{"formula": "SnGeO4", "sg": "P3121", "xc": "MPB, on r2SCAN with the gap of HSE06", "lower wavelength bound of a waveguide's anomalous-dispersion regime [nm]": 752}
{"formula": "Mg2CdS3", "sg": "Cc", "case": "(13-3) surface", "xc": "r2SCAN+rVV10", "γ_surf [J m-2]": 0.71}
{"formula": "(11-20)-oriented GdRu3B2 surface", "sg": "P6/mmm", "xc": "DFT-r2SCAN", "γ_surf [J m-2]": 2.26}
{"formula": "Rb2Sn2O3", "sg": "I213", "xc": "strained cells' levels (r2SCAN, without spin-orbit coupling)", "deformation potential Ξ of the conduction band [eV]": 2.0}
{"formula": "TiTe5", "sg": "Cmcm", "xc": "rev-vdW-DF2", "E_f [eV per atom]": -0.35}
{"formula": "Cd2SiS4", "sg": "I-4", "xc": "DFT-HSE06", "E_f [eV per atom]": -0.74}
{"formula": "tolovkite (IrSbS)", "sg": "P213", "case": "carriers: holes", "xc": "DFT-HSE06", "smallest principal hole effective mass in HSE06 without spin-orbit coupling [m_e]": 0.46, "heaviest-direction effective mass of holes from the HSE06 hybrid functional neglecting spin-orbit interaction [m_e]": 0.46, "assured valence-band density of states effective mass at the HSE06 level without spin–orbit interaction [m_e]": 2.44, "valence-band Nv*K* (HSE06 hybrid functional, w/o SOC)": 12.4, "assured hole Fermi surface complexity factor (HSE06, without SOC)": 12.4, "minimum vertical separation between the two highest valence bands near the VBM (HSE06 without SOC) [eV]": 0.14}
{"formula": "AgTaS2", "sg": "P63/mmc", "xc": "r2SCAN+rVV10", "E_f [eV per atom]": -0.90}
{"formula": "Zn2Al2S5", "sg": "C2", "xc": "DFT-r2SCAN", "atomic volume [Å³ per atom]": 20.7}
{"formula": "Mg3ZnO4", "sg": "Pm-3m", "xc": "DFT-r2SCAN", "density ρ [g/cm³]": 4.46, "energy relative to the most stable decomposition products [meV per atom]": 22, "cohesive energy [eV per atom]": 4.86}
{"formula": "MgCdSe2", "sg": "P-4m2", "xc": "HISS", "band gap calculated with HISS [eV]": 2.86, "calculated HISS minimum direct gap minus fundamental gap [eV]": 0.00}
{"formula": "Co9Ge4H2", "sg": "Fmm2", "case": "(100) surface", "xc": "DFT-r2SCAN", "workfunction [eV]": 4.56}
{"formula": "monoclinic Y2WO6", "xc": "Boltzmann equation in r2SCAN", "proportion of κL due to wave-like phonon tunnelling at 300 K (Boltzmann equation, r2SCAN) [%]": 11.23, "ratio of maximum to minimum directional lattice thermal conductivity at 300 K from the Boltzmann transport equation with the r2SCAN functional": 1.39, "r2SCAN BTE phonon thermal conductivity κph in the direction of poorest heat conduction at 300 K [W m-1 K-1]": 4.12, "mean ratio of phonon line width to phonon frequency at 300 K (DFT-BTE, r2SCAN) [%]": 1.92, "isotropic average of the lattice thermal conductivity tensor at 300 K (Boltzmann transport, r2SCAN meta-GGA) [W m-1 K-1]": 4.75}
{"formula": "(111)-oriented MoCr3 surface", "sg": "Cmcm", "case": "nonmagnetic calculation", "xc": "DFT (LDA)", "γ_surf [J m-2]": 3.60}
{"formula": "La6Ni6P17", "sg": "I-43m", "xc": "r2SCAN, Reuss's bound at 300 K", "r2SCAN Reuss-averaged bulk modulus at 300 K [GPa]": 102.2}
{"formula": "pseudowollastonite-type SrGeO3", "xc": "strained cells' levels (r2SCAN, without spin-orbit coupling)", "deformation potential Ξ of the conduction band [eV]": 0.7}
{"formula": "Sn2MoO6", "sg": "P42/mnm", "xc": "HSEsol", "atomic volume [Å³ per atom]": 11.6}
{"formula": "CoC4N2H4Cl2", "sg": "Cmmm", "xc": "DFT-HSE06", "calculated electronic band gap [eV]": 3.02}
{"formula": "Ga4GeSb2Te", "sg": "I-42m", "xc": "HSE06, with r2SCAN's spin-orbit correction", "calculated photodiode Eg [eV]": 0.60}
{"formula": "LiCa3RuO6", "sg": "R-3c", "case": "gap: HSE06, wavelength: 193, thickness: 500", "xc": "r2SCAN with independent particles and HSE06's gap, where absorption reaches 1 per μm", "absorption onset (α = 1 μm⁻¹) [eV]": 2.85}
{"formula": "Sr2Bi4Ti5O18", "sg": "Aea2", "xc": "r2SCAN with the gap of HSE06, with independent particles", "film k at 532 nm": 0.00, "real part of the film's complex refractive index at 532 nm": 2.40}
{"formula": "(10-12)-oriented SmNbB4 surface", "sg": "P6/mmm", "xc": "DFT-r2SCAN", "γ_surf [J m-2]": 2.36}
{"formula": "MnGa2Se4", "sg": "I-4", "xc": "DFT-r2SCAN", "E_f [eV per atom]": -0.79}
{"formula": "(001)-oriented Zr5AuIn2 surface", "sg": "P4/mmm", "xc": "DFT-PBEsol", "γ_surf [J m-2]": 1.78}
{"formula": "Dy2MnPdO6", "sg": "P21/c", "xc": "r2SCAN+U", "atomic volume [Å³ per atom]": 11.4}
{"formula": "Tl2Mn3S6", "sg": "C2/m", "xc": "DFT-r2SCAN", "shear modulus [GPa]": 20, "Young's modulus of elasticity [GPa]": 53}
{"formula": "Hf2Cd", "sg": "I4/mmm", "xc": "Ziman's formula (on r2SCAN's electron-phonon coupling, with PBEsol's spin-orbit correction)", "temperature coefficient of the phonon-limited resistivity at 300 K (r2SCAN, with any spin-orbit correction) [% per K]": 0.346}
{"formula": "K3Se5", "sg": "P1", "xc": "Boltzmann equation in r2SCAN", "mean ratio of phonon line width to phonon frequency at 300 K (DFT-BTE, r2SCAN) [%]": 15.27}
{"formula": "TlHfTe2", "sg": "P-3m1", "case": "(0001) surface", "xc": "DFT-r2SCAN", "γ_surf [J m-2]": 0.22}
{"formula": "Sc2MgO", "sg": "P63/mmc", "xc": "r2SCAN+rVV10", "density ρ [g/cm³]": 3.13, "energy relative to the most stable decomposition products [meV per atom]": 67, "cohesive energy [eV per atom]": 4.87, "electronic DOS g(EF) [per eV per atom]": 0.66}
{"formula": "PbSb2O6-type CaSb2O6", "sg": "P-31m", "xc": "HSE06, on the structure from r2SCAN, of the electrons alone, at long wavelengths", "HSE06 birefringence": 0.178, "n_HSE06": 1.804}
{"formula": "Ca3SnSe4", "sg": "P4/mmm", "xc": "r2SCAN+rVV10", "BTE-calculated LTC along the a axis at 300 K using r2SCAN [W m-1 K-1]": 5.28, "b-axis κl at T = 300 K obtained by solving the BTE with the r²SCAN functional [W m-1 K-1]": 5.28, "lattice thermal conductivity along [001] at 300 K obtained by solving the BTE with r2SCAN force constants [W m-1 K-1]": 2.49, "mean free path above which phonons carry half of the heat at 300 K (Boltzmann transport, r²SCAN) [nm]": 11.1, "direction-averaged phonon thermal conductivity of the isotopically pure crystal at 300 K from the Boltzmann transport equation with r2SCAN [W m-1 K-1]": 4.52, "proportion of heat-carrying phonon scattering due to four-phonon interactions in an r2SCAN BTE calculation at 300 K [%]": 18.9}